DFT results

Ti3AuH3 (space group Pm-3n), neutral C interstitial, 28-atom cell by r2SCAN+SOC → DOS within ~0.4 eV of E<sub>F</sub> 0.473 states/eV per atom
Al8 Cu2 Eu4 Ni1 Pt1 (space group Cm, no. 8) by r2SCAN → DOS within ~0.4 eV of E<sub>F</sub> 1.755 states/eV per atom, degree of spin polarisation around E<sub>F</sub> 75.34 %, largest on-site spin moment 6.857 Bohr magnetons, mixing enthalpy with respect to Amm2 Eu<sub>2</sub>PtCuAl<sub>4</sub> and Amm2 Eu<sub>2</sub>NiCuAl<sub>4</sub> 0.894 meV per atom